Simulation summary

- orthorhombic ordered Zr₀.₅Ti₀.₅Ni₄As₂ (No. 65): GGA-PBE (remark: doubtful: it includes the strain energy of another functional's geometry) enthalpy of mixing ΔH_mix from the P42/mnm end members ZrNi₄As₂ and TiNi₄As₂ -1.750 meV per atom